Simulation summary

When C2 adsorbed on Rh(211) is calculated with rev-vdW-DF2, the d_min(C–Rh), adsorbate C to surface Rh is 1.95 Å and the d_C–C of the adsorbed species is 1.37 Å.